First-principles data

At the DD-r2SCAN level, Sb on Ga's site in zinc-blende GaP [F-43m] (net spin 0 μB at charge +2 and 1 μB at charge +1) shows a ΔQ (+2/+1) of 1.83 amu^½ Å and a ΔR_max between charge states +2 and +1 of 0.12 Å. According to DD-PBE0 on HSE06 geometries, Si incorporated on the Zr sublattice paired with an O monovacancy in monoclinic zirconium oxide [P21/c, monoclinic] (charge -1, spin 1/2, on the O site with 3 Zr at a mean 2.09 Å, about C1 symmetry, nucleus: O with 3 Zr at 2.06 to 2.15 Å, 2.95 Å from the atom with the most spin) has a Fermi contact hyperfine coupling a_iso of ¹⁷O of -12.2 MHz, an anisotropic ¹⁷O hyperfine coupling constant b (A∥ = a + 2b) of -1.13 MHz, a ¹⁷O CQ of -0.89 MHz and a Voronoi spin population of the atom of 0.020 electrons. According to optB86b-vdW on r2SCAN geometries, vacancy-assisted Cr migration in niobium mononitride [P-6m2, hexagonal] (on Nb's site, paired with a vacancy of Nb) (remark: the same calculation in r2SCAN missed its lab check) has an extrinsic diffusion activation energy (fixed vacancy concentration) of 2.87 eV. According to HSE06, S incorporated on the C sublattice paired with interstitial C in 4H-silicon carbide [P63mc, hexagonal] (on the hexagonal site of C, net spin 0 μB at charge 0 and 1 μB at charge -1) (remark: it has rearranged away from the named sites; such values missed their lab check) has a lattice relaxation energy in charge state 0, starting from the relaxed structure of charge state -1 of 0.49 eV, a Huang–Rhys factor on the q = 0 potential energy surface, starting from the q = -1 structure of 8.2, an effective vibrational quantum ħΩ at charge 0 along the generalized coordinate Q between charge states 0 and -1 of 54 meV, an effective vibrational quantum ħΩ at charge -1 along the generalized coordinate Q between charge states 0 and -1 of 52 meV and a luminescence band width at 0 K for capture of a hole by the defect with charge -1 of 0.43 eV. At the PBEsol level, the band of the symmetric Ru-C stretch of CH bonded to two C and Ru (one mode per cell) at the reacting site after the step RuCp2 → Ru(C5H5)* + C5H5* on bare iridium (111) substrate (1.0 nm² cell) (remark: the product may have lower forms) shows a mean bond length ⟨r⟩ of the stretching bonds of 2.218 Å. According to ωB97M-V/SMD//B3LYP-D4, the wet acid-etch step in which aqueous H3O⁺ hydrolyses the Si-O bond of Si(CH2Cl)(CH3)2-OSiH3 (silylated oxide or low-k film cluster model) (3 further explicit waters, etchant at 1 mol/L, direct path with no adduct) (remark: this method missed its lab check; the change with temperature is unreliable; probably too high, as the hydronium must stay beside the bond) has a Gibbs energy of activation at 80 °C taken as the largest increase from the reactants or any preceding minimum of 105.6 kJ mol⁻¹, a log10 k (Eyring, per bond, k in s⁻¹, 80 °C, 1 M etchant) of -2.8, a Gibbs energy of activation at 160 °C taken as the largest increase from the reactants or any preceding minimum of 118.2 kJ mol⁻¹ and a log10 k (Eyring, per bond, k in s⁻¹, 160 °C, 1 M etchant) of -1.3. According to PBEsol on HSE06 geometries, Ca incorporated on the Hf sublattice paired with Sn incorporated on the Hf sublattice in monoclinic hafnium dioxide (charge -1, spin 1/2, about C1 symmetry, nucleus: O with 1 Sn at 2.00 Å, 1 Hf at 2.09 Å, 1 O at 2.16 Å and 1 Ca at 2.44 Å, with the most spin) (remark: this charge is never the stable one; the sign means little, as η is near 1) has a ¹⁷O CQ of 6.66 MHz. At the LAK on r2SCAN geometries level, an O atom (bonded to 1 In and 3 Zn; 3.12 Å from the defect) at an O vacancy holding two H (charge 0; as two H on metals; the missing O was bonded to 2 In and 1 Zn; nearest metals Zn at 1.8 Å, In at 1.9 Å, In at 2.4 Å, In at 3.1 Å and Zn at 3.6 Å) in amorphous In-Zn oxide (In:Zn = 1:2) (remark: such values missed their lab check; a learned potential made the glass) shows a C_Q(¹⁷O) of -2.11 MHz.